antifluorite dipotassium selenide, temperature: 600, doping: 21 | a constant relaxation time in r²SCAN with spin-orbit coupling | Seebeck coefficient with 10²¹ holes per cm³ at 600 K from the bands alone: 270 μV/K
CaH6Si [R-3m], temperature: 600, doping: 21 | a constant relaxation time in r²SCAN with spin-orbit coupling | Seebeck coefficient with 10²¹ holes per cm³ at 600 K from the bands alone: 148 μV/K
zinc-blende copper monochloride [F-43m], temperature: 600, doping: 21 | a constant relaxation time in r²SCAN with spin-orbit coupling | Seebeck coefficient with 10²¹ holes per cm³ at 600 K from the bands alone: 194 μV/K
Tl2SnCl6 [Fm-3m], temperature: 600, doping: 21 | a constant relaxation time in r²SCAN | Seebeck coefficient with 10²¹ holes per cm³ at 600 K from the bands alone: 216 μV/K
rubidium potassium phosphide RbK2P [Fm-3m], temperature: 600, doping: 21 | a constant relaxation time in r²SCAN with spin-orbit coupling | Seebeck coefficient with 10²¹ holes per cm³ at 600 K from the bands alone: 246 μV/K